Calculated properties

compound; system; functional; remark; result
dissociative electron attachment to gas-phase BOF yielding O⁻ and BF; -; PBE0-D3(BJ)//ωB97X-D3(BJ); not checked against measurements; reaction threshold energy from thermochemistry at 0 K 6.09 eV
isolated neutral F–Ti atom pair; interaction energy as a fraction of the bare internuclear repulsion, lowest state identified; scalar-relativistic r²SCAN; "not checked against measurements; r2SCAN's free Ti atom has a configuration that isn't the lowest in CCSD(T)"; "screening function of the repulsive pair potential at 0.7 Å 0.0334; screening function of the repulsive pair potential at 0.8 Å 0.0219; screening function of the repulsive pair potential at 0.9 Å 0.0146; screening function of the repulsive pair potential at 1 Å 0.00953; screening function of the repulsive pair potential at 1.1 Å 0.00568; screening function of the repulsive pair potential at 1.2 Å 0.00266"
the reaction NbI5(g) + 2 SiHCl3(g) + 9/2 H2(g) → NbSi2(s) + 6 HCl(g) + 5 HI(g); -; ωB97M(2) with measured sublimation enthalpies and rev-vdW-DF2's formation energy of the solid; the same calculation in ωB97M-V missed its lab check; enthalpy change of the reaction at 298 K 5.38 eV
splitting of adsorbed SiH2N(C(CH3)(NCH3))(CH3) into surface-bound SiH2 and N,N'-dimethylacetamidinate fragments on the (10-11) face of ruthenium; Me-amd: N,N'-dimethylacetamidinate; rev-vdW-DF2; this method missed its lab check; activation energy from the adsorbed reactant 0.57 eV
amorphous phase of Ta2O5; one H2O molecule, at rest in the lowest-energy site of one cell, centered 2.45 Å from the nearest atom of the pristine glass, shortest contact H–O 1.88 Å; r²SCAN+rVV10; "a learned potential made the glass; for the intact gas, which may also react with the glass"; "guest harm. vib. freq. (7th highest, glass fixed) 340 cm^-1; guest harm. vib. freq. (8th highest, glass fixed) 210 cm^-1; guest harm. vib. freq. (9th highest, glass fixed) 190 cm^-1"
gas-phase dissociative ionization e⁻ + HfF4(NMe3) → HfF3(NMe3)⁺ + F + 2 e⁻; -; PBE0-D3(BJ)//ωB97X-D3(BJ); not checked against measurements; reaction threshold energy from thermochemistry at 0 K 12.17 eV
the gas-phase reaction GaMe2Cl + HF → GaMe2F + HCl; -; transition-state theory on PBE0-D3(BJ); "not checked against measurements; the saddle lies below the separated products; the reactants first form a complex; the barrier from the reactants' complex may be much higher"; "common logarithm of the pseudo-unimolecular rate constant in s⁻¹ at 200 °C with the co-reactant at 100 Pa 3.2; common logarithm of the pseudo-unimolecular rate constant in s⁻¹ at 300 °C with the co-reactant at 100 Pa 3.1; common logarithm of the pseudo-unimolecular rate constant in s⁻¹ at 400 °C with the co-reactant at 100 Pa 3.1"
bare W(110); "H2O adsorbed on a full inhibitor layer of butylphosphonic acid (bound by BuPO3H2 → PC4H10O3* + ½ H2; 5.4 per nm²), 1.48 nm² cell, gas at 10 Pa"; transition-state theory on optB88-vdW//r²SCAN+rVV10; r2SCAN+rVV10 missed its lab check on layers' densities and losses; base-10 logarithm of the equilibrium fractional coverage of the intact adsorbate at 250 °C, without reactions -11.9
θ-CuAl2 (101)[010] STGB containing S substituted for Cu; 1.08 at/nm² of solute; RPBE; "not checked against measurements; a lower structure of the clean boundary exists"; ΔE_seg, most stable site, referenced to the like site in bulk CuAl2 (negative for binding) -0.76 eV
the reaction Ti(NH)F3* + H* → Ti(NH)F2* + HF* on N/Ti-terminated TiN(100); -; harmonic transition-state theory on RPBE//rev-vdW-DF2; "freeing the products takes more than this barrier; only an estimate, as no saddle converged; a reactant or product has no intact minimum"; "log10 of the forward reaction rate per site in s⁻¹ at unit coverages and 200 °C -3.6; log10 of the forward reaction rate per site in s⁻¹ at unit coverages and 300 °C -0.6; log10 of the forward reaction rate per site in s⁻¹ at unit coverages and 400 °C 1.5"
otherwise bare Ge(001)-(2×1) strained +1.5% in plane; reaction Cl* + H* → HCl(g) (recombinative desorption) at neighbouring atoms of two dimers in one row (Ge-Cl and Ge-H), cell cross-section 2.64 nm² parallel to the surface; transition-state theory on HSE06-D3(BJ)//r²SCAN+rVV10; "r2SCAN+rVV10 missed its lab check on barriers; the products lie above the transition state"; "log10 k (k in s⁻¹) at 300 °C 0.9; log10 k (k in s⁻¹) at 400 °C 2.6; log10 k (k in s⁻¹) at 500 °C 4.0"
amorphous indium zinc oxide with an atomic In:Zn ratio of 2:1; "O atom (bonded to 2 In and 2 Zn; 3.55 Å from the defect) at an O vacancy holding one H (charge +1; as H on metal; the missing O was bonded to 2 In and 2 Zn; nearest metals In at 2.1 Å, Zn at 2.2 Å, Zn at 2.6 Å, In at 2.6 Å and Zn at 3.3 Å)"; LAK on r²SCAN geometries; "such values missed their lab check; a learned potential made the glass"; electric quadrupole coupling constant C_Q of the O-17 nucleus 2.62 MHz
t-phase Hf0.5Zr0.5O2 (space group P42/nmc) with 12.5 cation% Ga and 12.5 cation% Nb; relaxed lattice parameters and positions (zero stress), one Hf12Zr12Ga4Nb4O64 SQS, no configurational averaging; r²SCAN+rVV10; the tetragonal cell is distorted, and is tetragonal only on average; "Bader charge of Ga (average) 2.01 e; Bader charge of Hf (average) 2.73 e; Bader charge of Zr (average) 2.69 e; Bader charge of Nb (average) 2.87 e; Bader charge of O (average) -1.32 e"
amorphous InGaZnO4; "In atom (bonded to 7 O; 2.75 Å from the defect) at interstitial H (charge +1; as a hydroxyl; nearest metals Zn at 2.2 Å, Zn at 2.4 Å, Zn at 2.7 Å, In at 2.7 Å and In at 2.9 Å)"; LAK on r²SCAN geometries; "such values missed their lab check, which had only other elements; a learned potential made the glass"; ¹¹⁵In nuclear quadrupole coupling constant (C_Q) -228 MHz
amorphous indium gallium oxide with an atomic In:Ga ratio of 1:1; "O atom (of a hydroxyl; neighbours In at 2.13 Å (which has 6 O), In at 2.16 Å (5 O), Ga at 2.28 Å (6 O); H at 0.985 Å; 0.99 Å from the defect) at interstitial H (charge +1; as a hydroxyl; nearest metals In at 2.6 Å, Ga at 2.8 Å, In at 2.8 Å, Ga at 3.0 Å and Ga at 3.0 Å), broadened by 1 eV, energy scale aligned to the experimental peak of ZnO"; r²SCAN with a full core hole; "such values missed their lab check; a learned potential made the glass"; "leading-edge position of the O K-edge XAS at σ_abs = 0.25 Mb 533.45 eV; absorption-weighted mean photon energy ⟨E⟩ at the O K edge from 528 to 548 eV 539.69 eV; O K-edge XAS peak position (1st of 4 peaks) 534.7 eV; O K-edge photoabsorption peak location (no. 2 of 4) 537.4 eV; position of the 3rd of 4 oxygen K-edge X-ray absorption peaks 540.0 eV; O K-edge NEXAFS peak position (4th of 4) 544.4 eV"
amorphous In-Ga-Zn oxide (In:Ga:Zn = 1:3:2); In atom (bonded to 6 O at 2.14 to 2.26 Å), defect-free, quenched sample 2; r²SCAN with semicore states; "such values missed their lab check, which had only other elements; a learned potential made the glass"; ¹¹⁵In nuclear quadrupole coupling constant (C_Q) 137 MHz
N adsorbed on Al(111); lowest-energy site at a coverage of 2.0 N/nm²; rev-vdW-DF2; -; "frozen-host frequency of the lowest-lying of the three vibrational modes of the nitrogen atom 320 cm^-1; intermediate frequency among the three frozen-host vibrational modes of the nitrogen atom 600 cm^-1; highest of the three vibrational frequencies of N (host atoms fixed) 608 cm^-1"
amorphous HfO2 surface bearing 6.7 OH groups per nm²; "reaction O-H* + HfCp(NMe2)3 → O-Hf(C5H5)(NMe2)2* + HNMe2 (HfCp(NMe2)3 = (cyclopentadienyl)tris(dimethylamido)hafnium) at a full inhibitor layer of pyrrole (bound by pyrrole + OH* → C4H4N* + H2O; 3.3 per nm²), less one molecule per cell,, cell footprint 1.19 nm²"; HSE06-D3(BJ)//r²SCAN+rVV10; "not checked against measurements; a spectator ligand has slipped on or left its metal; one patch of a glass that a learned potential made"; adsorbed-product state energy with respect to the isolated reactants -0.59 eV
clean Si(001)-2×1 with −3.0% in-plane biaxial strain; "reaction SiHCl3(g) → SiHCl2* + Cl* (dissociative adsorption; the two halves go to the two atoms of one dimer) at whichever two nearby dimer atoms give the lowest path (bare Si and bare Si), cell cross-section 2.22 nm² parallel to the surface"; rev-vdW-DF2//r²SCAN+rVV10; r2SCAN+rVV10 missed its lab check on barriers; "ΔE‡ (from the adsorbed state) 0.21 eV; relative energy of the transition state (zero = separated reactants) -0.20 eV; energy barrier of the reverse step 2.05 eV; energetic span of the reaction path (largest rise from any state to a later one) 0.21 eV"
the gas-phase dissociative electron attachment e⁻ + ZrF4(SMe2) → ZrF3(SMe2) + F⁻; -; ωB97M-V//ωB97X-D3(BJ); not checked against measurements; reaction threshold energy from thermochemistry at 0 K 3.40 eV
4H-SiC(0001) surface whose top silicon atoms each carry one chemisorbed OH; "Si atom (in C3H9Si; bonded to 3 C, and to O of the surface) of the adsorbed product of the step O-H* + SiMe3(NMe2) → O-SiMe3* + HNMe2, θ = 1.02 nm⁻²"; r²SCAN+rVV10; "an idealized termination; the product may have lower forms"; "shortest Si–C bond length 1.86 Å; maximum Si–C bond length 1.88 Å; bond length between adsorbate Si and surface O 1.66 Å; height above the topmost non-hydrogen atom of the adsorbate-free surface 1.7 Å"
amorphous Ti42C17N41 with one Ti atom replaced by Zn; averaged over the different sites; PBEsol on r²SCAN geometries; "not checked against measurements; a learned potential made the glass"; substitutional formation energy referenced to bulk Zn and bulk Ti 3.86 eV
Si–C bond-breaking reaction between H2O and the organosilicate low-k model compound Si(OH)2F-CH3 in the aqueous phase; 3 additional explicit water molecules, pure water, direct pathway without an adduct; ωB97M-V/SMD//B3LYP-D4; this method missed its lab check; "maximum Gibbs energy rise from the reactants or any minimum to a later transition state at 25 °C 185.7 kJ mol⁻¹; log10 of the per-bond transition state theory rate in s⁻¹ at 25 °C in pure H2O -19.7"
non-crystalline In–Ga–Zn oxide with [In]:[Ga]:[Zn] = 4:2:3; "O atom (bonded to 2 In and 2 Zn; 2.98 Å from the defect) at interstitial H (charge +1; as a hydroxyl; nearest metals Zn at 2.4 Å, In at 2.5 Å, Zn at 2.5 Å, In at 2.6 Å and In at 2.6 Å)"; LAK on r²SCAN geometries; "such values missed their lab check; a learned potential made the glass"; electric quadrupole coupling constant C_Q of the O-17 nucleus -2.84 MHz